Calculated properties

## cerussite (PbCO3) (Pnma), single point on the r2SCAN geometry
RPA results
cohesive energy per atom: 4.97 eV per atom
observed: cohesive energy = 2358.3 kJ/mol (standard enthalpy of atomisation at 298 K)

## NZP-type RbTi2(PO4)3
PBE+D3 results
C33: 222 GPa
C44: 79.8 GPa
C66: 48.2 GPa